Computed values

| compound | system | functional | remark | result |
|---|---|---|---|---|
| model SiOCH: methylated a-SiO2, 2.8 Si-CH3 nm⁻², 1.4 OH nm⁻² | reaction O-H* + Ru(C6H6)(chd) → O-Ru(chd)(C6H6·H)* (Ru(C6H6)(chd) = (benzene)(1,3-cyclohexadiene)ruthenium), 1.45 nm² cell, gas at 10 Pa | transition-state theory on ωB97M-V//r²SCAN+rVV10 | r2SCAN+rVV10 missed its lab check on sticking probabilities; a higher saddle may lie on the way; a lower path may exist; one patch of a glass that a learned potential made; the slab may have a lower form; with estimated vibrations | log10 of the first-order rate constant for reaction of the adsorbed species, in s⁻¹, at 250 °C -6.9 |
| amorphous Al2O3 with 7.2 OH/nm² | reaction O-[C3H9Si]* + MoO2Cl2 → O-MoOCl2(O[C3H9Si])* at a full inhibitor layer of (diethylamino)trimethylsilane (bound by SiMe3(NEt2) + H* → SiC3H9* + C4H11N; 2.7 per nm²), 1.11 nm² cell, gas at 10 Pa | transition-state theory on optB88-vdW//r²SCAN+rVV10 | not checked against measurements; one patch of a glass that a learned potential made; the slab has a lower form; with estimated vibrations | log10 of the first-order rate constant for reaction of the adsorbed species, in s⁻¹, at 400 °C 2.7 |
| amorphous Si2N2O with 1.7 NH2, 3.4 OH and 3.4 NH per nm² | reaction N-H* + SiH3Cl → N-SiH3* + HCl, 1.18 nm² cell, gas at 10 Pa | transition-state theory on ωB97M-V//r²SCAN+rVV10 | r2SCAN+rVV10 missed its lab check on sticking probabilities; its edge-sharing tetrahedra may be unusually reactive; one patch of a glass that a learned potential made; the saddle may be that of another motion; the slab has a lower form | log10 of the first-order rate constant for reaction of the adsorbed species, in s⁻¹, at 250 °C 4.3 |
| amorphous Ta2O5 with 4.7 OH/nm² | reaction O-H* + Ru(tmm)(CO)3 → O-Ru(CO)3(tmm·H)* (Ru(tmm)(CO)3 = tricarbonyl(trimethylenemethane)ruthenium) at a full inhibitor layer of (dimethylamino)trimethylsilane (bound by SiMe3(NMe2) + H* → SiC3H9* + C2H7N; 3.9 per nm²), less one molecule per cell,, 1.27 nm² cell, gas at 10 Pa | transition-state theory on optB88-vdW//r²SCAN+rVV10 | not checked against measurements; one patch of a glass that a learned potential made; the slab has a lower form; with estimated vibrations | log10 of the first-order rate constant for reaction of the adsorbed species, in s⁻¹, at 250 °C -3.9 |
| clean Ru(0001) | reaction [C6H6N]* + HfCp2Cl2 → Cl* + [C6H6N]Hf(C5H5)2Cl* (HfCp2Cl2 = dichlorobis(cyclopentadienyl)hafnium) at a full inhibitor layer of aniline (bound by aniline → C6H6N* + ½ H2; 1.9 per nm²), 1.57 nm² cell, gas at 10 Pa | transition-state theory on rev-vdW-DF2//r²SCAN+rVV10 | not checked against measurements; with estimated vibrations | log10 of the first-order rate constant for reaction of the adsorbed species, in s⁻¹, at 250 °C 9.7 |
| hydroxylated monoclinic ZrO2(-111), with 4.5 bridging OH per nm² | reaction Mo(MeCp)(CO)2(NO) → Mo(MeCp)(CO)(NO)* + CO (Mo(MeCp)(CO)2(NO) = dicarbonyl(methylcyclopentadienyl)(nitrosyl)molybdenum), 1.33 nm² cell, gas at 10 Pa | transition-state theory on optB88-vdW//r²SCAN+rVV10 | r2SCAN+rVV10 missed its lab check on sticking probabilities; a lower path may exist | log10 of the first-order rate constant for reaction of the adsorbed species, in s⁻¹, at 250 °C 4.0 |
| clean W(110) | reaction [C5H14NSi]* + Ru(EtCp)2 → EtCp* + [C5H14NSi]Ru(EtCp)* (Ru(EtCp)2 = bis(ethylcyclopentadienyl)ruthenium) at a full inhibitor layer of (dimethylamino)trimethylsilane (bound by SiMe3(NMe2) → SiC5H14N* + ½ H2; 2.0 per nm²), 1.48 nm² cell, gas at 10 Pa | transition-state theory on rev-vdW-DF2//r²SCAN+rVV10 | not checked against measurements; from a constrained structure, not a true saddle; with estimated vibrations | log10 of the first-order rate constant for reaction of the adsorbed species, in s⁻¹, at 250 °C -36.0 |
| bare Pt(111) | reaction Hf(NMe2)4 → Hf(NMe2)3* + NMe2* (Hf(NMe2)4 = tetrakis(dimethylamido)hafnium), 1.07 nm² cell, gas at 10 Pa | transition-state theory on rev-vdW-DF2//r²SCAN+rVV10 | this method missed its lab check on sticking probabilities; a higher saddle may lie on the way; crowded by its periodic images; its electronic state is in doubt; with estimated vibrations | log10 of the first-order rate constant for reaction of the adsorbed species, in s⁻¹, at 250 °C 3.7 |
| clean TiN(100) surface | reaction [C2H6N]* + Mo(C6H6)2 → [C2H6N]Mo(C6H6)* + C6H6 at a full inhibitor layer of bis(dimethylamino)dimethylsilane (bound by SiMe2(NMe2)2 → SiC4H12N* + C2H6N*; 1.1 per nm²), less one molecule per cell,, 1.78 nm² cell, gas at 10 Pa | transition-state theory on rev-vdW-DF2//r²SCAN+rVV10 | not checked against measurements; from a constrained structure, not a true saddle; its electronic state is in doubt; with estimated vibrations | log10 of the first-order rate constant for reaction of the adsorbed species, in s⁻¹, at 250 °C -9.1 |
| amorphous TiO2 with 4.1 OH/nm² | reaction O-[C6H11]* + HfCl4 → O-HfCl3* + [C6H11]Cl at a full inhibitor layer of 3-hexyne (bound by hexyne + H* → C6H11*; 2.7 per nm²), 1.46 nm² cell, gas at 10 Pa | transition-state theory on HSE06-D3(BJ)//r²SCAN+rVV10 | not checked against measurements; an unconfirmed saddle; one patch of a glass that a learned potential made; with estimated vibrations | log10 of the first-order rate constant for reaction of the adsorbed species, in s⁻¹, at 250 °C -8.1 |
| non-crystalline Si3N4 with 4.3 surface NH2 and 4.3 surface NH per square nanometer | reaction N-[C3H7Cl2Si]* + Hf(NMe2)4 → N-Hf(NMe2)3* + [C3H7Cl2Si]NMe2 (Hf(NMe2)4 = tetrakis(dimethylamido)hafnium) at a full inhibitor layer of trichloro(propyl)silane (bound by Si(nPr)Cl3 + H* → SiC3H7Cl2* + HCl; 2.6 per nm²), less one molecule per cell,, 1.16 nm² cell, gas at 10 Pa | transition-state theory on rev-vdW-DF2//r²SCAN+rVV10 | not checked against measurements; a higher saddle may lie on the way; from a constrained structure, not a true saddle; its edge-sharing tetrahedra may be unusually reactive; one patch of a glass that a learned potential made; the slab has a lower form; with estimated vibrations | log10 of the first-order rate constant for reaction of the adsorbed species, in s⁻¹, at 250 °C -20.2 |
| amorphous HfO2 with 6.7 OH per nm² | reaction O-H* + HfCl4 → O-HfCl3* + HCl at a full inhibitor layer of benzenethiol (bound by PhSH + OH* → C6H5S* + H2O; 4.2 per nm²), 1.19 nm² cell, gas at 10 Pa | transition-state theory on rev-vdW-DF2//r²SCAN+rVV10 | not checked against measurements; from a constrained structure, not a true saddle; one patch of a glass that a learned potential made; other bonds change too; with estimated vibrations | log10 of the first-order rate constant for reaction of the adsorbed species, in s⁻¹, at 250 °C -3.5 |
| clean Cu(111) | reaction Hf(NMe2)4 → Hf(NMe2)3* + NMe2* (Hf(NMe2)4 = tetrakis(dimethylamido)hafnium) at a full inhibitor layer of butanethiol (bound by BuSH → C4H9S* + ½ H2; 6.1 per nm²), 1.48 nm² cell, gas at 10 Pa | transition-state theory on optB88-vdW//r²SCAN+rVV10 | not checked against measurements; a surface atom is drawn up, over an unknown barrier; from a constrained structure, not a true saddle; its electronic state is in doubt; with estimated vibrations | log10 of the first-order rate constant for reaction of the adsorbed species, in s⁻¹, at 250 °C -25.8 |
| clean Mo(110) | reaction PhSH → S* + C6H5* + H* (in which further bonds part too; PhSH = benzenethiol), 1.12 nm² cell, gas at 10 Pa | transition-state theory on optB88-vdW//r²SCAN+rVV10 | r2SCAN+rVV10 missed its lab check on sticking probabilities; with estimated vibrations | log10 of the first-order rate constant for reaction of the adsorbed species, in s⁻¹, at 250 °C 8.6 |
| amorphous WO3 with 4.1 OH/nm² (model of the native oxide on W) | reaction Hf(MeCp)2Me2 → Hf(MeCp)2Me* + Me* (Hf(MeCp)2Me2 = dimethylbis(methylcyclopentadienyl)hafnium), 1.46 nm² cell, gas at 10 Pa | transition-state theory on HSE06-D3(BJ)//r²SCAN+rVV10 | r2SCAN+rVV10 missed its lab check on sticking probabilities; one patch of a glass that a learned potential made; with estimated vibrations | log10 of the first-order rate constant for reaction of the adsorbed species, in s⁻¹, at 250 °C 4.5 |
| w-CoO(0001) with a bridging OH density of 5.7 × 10¹⁴ cm⁻² (Co native oxide model) | reaction [C5H7O2]* + MoCl5 → Cl* + [C5H7O2]MoCl4* at a full inhibitor layer of acetylacetone (enol) (bound by Hacac + OH* → C5H7O2* + H2O; 2.8 per nm²), 1.40 nm² cell, gas at 10 Pa | transition-state theory on rev-vdW-DF2//r²SCAN+rVV10 | not checked against measurements; from a constrained structure, not a true saddle; its electronic state is in doubt; this method nearly closes the oxide's gap; with estimated vibrations | log10 of the first-order rate constant for reaction of the adsorbed species, in s⁻¹, at 400 °C -5.8 |